DFT results

Task: estimate the rev-vdW-DF2//r2SCAN+rVV10 result for the reaction O-H* + HfCl4 → O-HfCl3* + HCl at a full inhibitor layer of butyl(dimethylamino)dimethylsilane (bound by SiMe2(nBu)(NMe2) + H* → SiC6H15* + C2H7N; 2.5 per nm²), less one molecule per cell, on amorphous HfO₂ surface with an OH density of 6.7 nm⁻² (1.19 nm² cell) (remark: not checked against measurements; one patch of a glass that a learned potential made).
Answer: transition-state level, with the zero of energy at the separated reactants -0.39 eV, activation energy E_a referenced to the adsorbed state 1.00 eV, ΔE‡ shift of the TS level by the inhibitor (inhibited − uninhibited, best site on each) 0.92 eV, reaction energy from the separated reactants to the adsorbed products -0.51 eV and reaction energy to the fully separated products, referenced to the separated reactants -0.42 eV

Q: What does rev-vdW-DF2//r2SCAN+rVV10 give for the reaction Hf(NMe2)4 → Hf(NMe2)3* + NMe2* (Hf(NMe2)4 = tetrakis(dimethylamido)hafnium) at a full inhibitor layer of acetone (bound by acetone → C3H5O* + ½ H2; 4.7 per nm²), less one molecule per cell, on bare W(110) slab (1.48 nm² cell) (remark: not checked against measurements; from a constrained structure, not a true saddle)?
A: The transition-state level, with the zero of energy at the separated reactants is 0.34 eV, the activation energy E_a referenced to the adsorbed state is 1.12 eV and the ΔE‡ shift of the TS level by the inhibitor (inhibited − uninhibited, best site on each) is 3.34 eV.

Q: What does rev-vdW-DF2//r2SCAN+rVV10 give for the reaction Si(OH)(OtBu)3 → Si(OH)(OtBu)2* + OtBu* (Si(OH)(OtBu)3 = tris(tert-butoxy)(hydroxy)silane) at a full inhibitor layer of aniline (bound by aniline → C6H6N* + ½ H2; 1.9 per nm²) on bare Ru(0001) slab (1.57 nm² cell) (remark: not checked against measurements; from a constrained structure, not a true saddle; the inhibitors move aside, over an unknown barrier)?
A: The transition-state level, with the zero of energy at the separated reactants is 2.55 eV, the activation energy E_a referenced to the adsorbed state is 3.92 eV and the ΔE‡ shift of the TS level by the inhibitor (inhibited − uninhibited, best site on each) is 3.46 eV.

Task: estimate the ωB97M-V//r2SCAN+rVV10 result for the reaction O-H* + Ni(dmap)2 → O-Ni(dmap)* + Hdmap (Ni(dmap)2 = bis(1-dimethylamino-2-propoxo)nickel) at a full inhibitor layer of (dimethylamino)trimethylsilane (bound by SiMe3(NMe2) + H* → SiC3H9* + C2H7N; 0.7 per nm²) on methylated a-SiO₂ slab modeling SiOCH, bearing 2.8 Si-CH₃ groups and 1.4 OH groups per nm² (1.45 nm² cell) (remark: not checked against measurements; an unconfirmed saddle; one patch of a glass that a learned potential made; the slab may have a lower form).
Answer: transition-state level, with the zero of energy at the separated reactants -0.39 eV, activation energy E_a referenced to the adsorbed state 0.62 eV and ΔE‡ shift of the TS level by the inhibitor (inhibited − uninhibited, best site on each) 0.67 eV

Task: estimate the optB88-vdW//r2SCAN+rVV10 result for the reaction Ru(acac)2(CO)2 → C12H13O6Ru* + H* (by C-H scission; Ru(acac)2(CO)2 = bis(acetylacetonato)dicarbonylruthenium) on bare Cu(111) slab (1.48 nm² cell) (remark: r2SCAN+rVV10 missed its lab check on barriers).
Answer: transition-state level, with the zero of energy at the separated reactants 0.34 eV

Task: estimate the rev-vdW-DF2//r2SCAN+rVV10 result for the reaction [C6H6N]* + GaCl3 → Cl* + [C6H6N]GaCl2 at a full inhibitor layer of aniline (bound by aniline + OH* → C6H6N* + H2O; 4.5 per nm²), less one molecule per cell, on amorphous Al₂O₃ surface with an OH density of 7.2 nm⁻² (1.11 nm² cell) (remark: not checked against measurements; from a constrained structure, not a true saddle; one patch of a glass that a learned potential made; the slab has a lower form).
Answer: transition-state level, with the zero of energy at the separated reactants -0.21 eV and activation energy E_a referenced to the adsorbed state 0.81 eV

Q: What does rev-vdW-DF2//r2SCAN+rVV10 give for the reaction [C6H6N]* + Si2Cl6 → Cl* + [C6H6N]Si(SiCl3)Cl2 at a full inhibitor layer of aniline (bound by aniline → C6H6N* + ½ H2; 4.5 per nm²) on clean (100) surface of TiN (1.78 nm² cell) (remark: not checked against measurements; a higher saddle may lie on the way)?
A: The transition-state level, with the zero of energy at the separated reactants is 2.36 eV.